HTB-FeF3 in Cmcm, No. 63 by r2SCAN+U => rigidity modulus 38 GPa, elastic modulus 80 GPa